First-principles data

With HSE06 on r2SCAN geometries, we obtain for an O atom (neighbours Zn at 2.05 Å (which has 4 O), Zn at 2.07 Å (3 O), In at 2.11 Å (5 O), In at 2.18 Å (6 O); 2.71 Å from the defect) at an O vacancy holding two H (charge +1; as two H on metals; the missing O was bonded to 2 Ga and 2 Zn; nearest metals Ga at 1.8 Å, Zn at 2.1 Å, Ga at 2.7 Å, Zn at 3.0 Å and Zn at 3.6 Å) in InGaZnO4 (amorphous, low density, 5.24 g/cm³) (remark: a learned potential made the glass; the structure isn't a minimum in HSE06; this form is never the stable one in HSE06) a s-projected atomic spin population (PAW sphere) of 0.002 electrons and an atomic p spin population (PAW sphere) of 0.058 electrons.